| formula | space group | system | theory | result |
|---|---|---|---|---|
| IrSiYb | Pnma | - | r²SCAN | energy of the lowest-lying plasmon 17.16 eV; width of the hyperbolic frequency range 0.00 eV |
| Ca2FN | Fd-3m | Mn-on-Ca substitution (MnCa), Δμ at the growth limit of lowest defect ΔHf | r2SCAN with HSE06 band edges | formation energy (charge +1, Fermi level at VBM) -0.93 eV; formation energy (charge 0, Fermi level at VBM) 0.72 eV |
| FeHf2Ru | P4/mmm | - | r²SCAN | AFM–PM transition temperature TN 382 K; spin-wave bandwidth 360 meV; maximum magnon velocity v_max 48 km s⁻¹; lowest magnon propagation speed 20 km s⁻¹ |
| Sc4FePd3 | P4/mmm | - | r2SCAN+SOC | m_orb(Fe) for M ∥ c 0.054 μB; orbital moment per Fe atom (M ∥ a) 0.058 μB |